When In on Hf's site next to interstitial Li in monoclinic HfO2 (P21/c) (charge 0) is calculated with r²SCAN (remark: such values missed their lab check, which had only other elements), the initial-state shift in Hf 4f core-electron binding energy (ΔCEBE) from its perfect-crystal value, for a single atom 3.0 Å from the defect center is -0.03 eV, the initial-state Hf 4f ΔBE referenced to the defect-free host (1 atom, distance to defect center 3.4 Å, algebraic minimum over 2 nonequivalent sites at that distance) is -0.02 eV, the initial-state Hf 4f core-level binding energy shift relative to the pristine crystal for an atom 3.4 Å from the defect center (higher value of 2 inequivalent site types at that distance) is 0.04 eV and the initial-state shift in Hf 4f core-electron binding energy (ΔCEBE) from its perfect-crystal value, for a single atom 3.7 Å from the defect center is 0.10 eV.